Q: What does DFT (r2SCAN) give for the (10-11) surface plane of rhombohedral Ni2AuSn4 intermetallic (space group R-3m) (10.9 Å thick film)?
A: The electronic DOS in a window of about ±0.2 eV centered on the Fermi energy is 0.355 states/eV per atom.

Task: estimate the r²SCAN+SOC result for the (100) surface plane of tetragonal ZrAuCu intermetallic (space group I4mm) (6.8 Å thick film).
Answer: electronic DOS in a window of about ±0.2 eV centered on the Fermi energy 0.798 states/eV per atom

Task: estimate the DFT (r2SCAN) result for a thin (100)-oriented layer of yttrium palladium arsenide (YPdAs) (ca. 14 Å thick, in the ordered crystal's own setting, outermost Y sites occupied by Sc).
Answer: electronic DOS in a window of about ±0.2 eV centered on the Fermi energy 0.199 states/eV per atom

Task: estimate the DFT (LDA) result for a (010) film of Ca2AlSi (about 11 Å thick (on the ordered crystal's own axes)).
Answer: electronic DOS in a window of about ±0.2 eV centered on the Fermi energy 0.479 states/eV per atom

Task: estimate the DFT (PBEsol) result for the (100) surface plane of tetragonal Hf2WGa2 intermetallic (space group P4/mbm) (10.3 Å thick film).
Answer: electronic DOS in a window of about ±0.2 eV centered on the Fermi energy 0.915 states/eV per atom

Q: What does BLYP give for tetragonal Cu4Zn5 intermetallic (space group I4/mmm)?
A: The electronic DOS in a window of about ±0.2 eV centered on the Fermi energy is 0.211 states/eV per atom.

Q: What does DFT (PBEsol) give for the (101) surface plane of tetragonal Ti3Pd2 intermetallic (space group P4/mmm) (5.6 Å thick film) (remark: doubtful)?
A: The electronic DOS in a window of about ±0.2 eV centered on the Fermi energy is 1.228 states/eV per atom.

Q: What does rVV10 give for a sheet of HfTaS3Se (space group Pm) (1 layer) (remark: doubtful)?
A: The electronic DOS in a window of about ±0.2 eV centered on the Fermi energy is 0.405 states/eV per atom.